DFT results

Formula; Symmetry; Functional; Result
Ba2IrSbN; P4/mmm; r2SCAN+rVV10; "shortest Ir–N bond length 1.85 Å; shortest Ba–N bond length 3.03 Å; shortest Ba–Sb bond length 3.55 Å"
tetragonal Tb₂Ti₂O₅S₂; No. 139; r2SCAN; "shortest Ti–O bond length 1.80 Å; shortest Tb–O bond length 2.44 Å; shortest Tb–S bond length 2.81 Å"
cubic Pd₁₂AgB₄; No. 204; r2SCAN; "shortest Pd–B bond length 2.10 Å; shortest Pd–Ag bond length 2.85 Å"
tetragonal Y₂Ni₄SnGe₃; No. 115; r2SCAN; "shortest Ni–Ge bond length 2.32 Å; shortest Ni–Sn bond length 2.48 Å; shortest Y–Ge bond length 3.10 Å"
Dy3FeGaSe7; P63; r2SCAN; "shortest Ga–Se bond length 2.38 Å; shortest Fe–Se bond length 2.61 Å; shortest Dy–Se bond length 2.87 Å"
cubic CaYRu₄; No. 216; r2SCAN; "distance between nearest ruthenium atoms 2.66 Å; shortest Ca–Ru bond length 3.13 Å; shortest Y–Ru bond length 3.13 Å"
monoclinic TaOI₂Cl; No. 12; r2SCAN+rVV10; "shortest Ta–O bond length 1.93 Å; shortest Ta–Cl bond length 2.29 Å; shortest Ta–I bond length 2.65 Å"
orthorhombic MgInBr₃; No. 62; r2SCAN+rVV10; "shortest Mg–Br bond length 2.60 Å; shortest In–Br bond length 3.17 Å"
monoclinic BiNbNiSe₃; No. 11; r2SCAN; "shortest Ni–Se bond length 2.35 Å; shortest Nb–Se bond length 2.51 Å; distance between nearest bismuth atoms 3.05 Å"
rhombohedral CdMoF₆; No. 148; r2SCAN+U; "shortest Mo–F bond length 1.97 Å; shortest Cd–F bond length 2.23 Å"
orthorhombic V₄GaC₂; No. 63; r2SCAN; "shortest V–C bond length 2.00 Å; shortest V–Ga bond length 2.48 Å"
Sr2BiSbS5; Cmc21; r2SCAN+rVV10; "shortest Sb–S bond length 2.56 Å; shortest Bi–S bond length 2.70 Å; shortest Sr–S bond length 3.00 Å"
monoclinic SrMg₃Ag; No. 11; r2SCAN; "shortest Mg–Ag bond length 2.83 Å; shortest Sr–Ag bond length 3.18 Å"
RbK2VF5; Immm; r2SCAN+U; "shortest V–F bond length 2.05 Å; shortest K–F bond length 2.59 Å; shortest Rb–F bond length 3.04 Å"
monoclinic Rb₃SmY₂S₆; No. 12; r2SCAN+rVV10; "shortest Y–S bond length 2.77 Å; shortest Sm–S bond length 2.81 Å; shortest Rb–S bond length 3.28 Å"
monoclinic Na₃Y₂ScTe₆; No. 12; r2SCAN+rVV10; "shortest Sc–Te bond length 2.97 Å; shortest Y–Te bond length 3.07 Å; shortest Na–Te bond length 3.17 Å"
monoclinic Cs₂RbTl₃Cl₆; No. 12; r2SCAN+rVV10; "shortest Tl–Cl bond length 3.13 Å; shortest Rb–Cl bond length 3.24 Å; shortest Cs–Cl bond length 3.39 Å"
tetragonal Y₂Cu₃AuAl₄; No. 115; r2SCAN; "shortest Cu–Al bond length 2.37 Å; shortest Au–Al bond length 2.51 Å; shortest Y–Cu bond length 3.17 Å"
Mg2Pd5Au; I4/mmm; r2SCAN; "shortest Mg–Pd bond length 2.79 Å; shortest Pd–Au bond length 2.79 Å; distance between nearest palladium atoms 2.79 Å"
monoclinic C₅H₄O₄N₂; No. 4; r2SCAN+rVV10; "shortest H–O bond length 1.00 Å; shortest C–H bond length 1.08 Å; shortest O–N bond length 1.23 Å; shortest C–N bond length 1.29 Å; shortest C–O bond length 1.35 Å"
triclinic Li₂HgPdBr₆; No. 1; r2SCAN+rVV10; "shortest Pd–Br bond length 2.45 Å; shortest Hg–Br bond length 2.50 Å; shortest Li–Br bond length 2.59 Å"
tetragonal Co₄Ga; No. 87; r2SCAN; "distance between nearest cobalt atoms 2.45 Å; shortest Co–Ga bond length 2.52 Å"
monoclinic Ca₄MgNi₃Si₈O₂₄; No. 5; r2SCAN+U; "shortest Si–O bond length 1.59 Å; shortest Mg–O bond length 2.05 Å; shortest Ni–O bond length 2.06 Å; shortest Ca–O bond length 2.33 Å"
orthorhombic Rb₂PuCl₅; No. 62; r2SCAN+U; "shortest Pu–Cl bond length 2.75 Å; shortest Rb–Cl bond length 3.27 Å"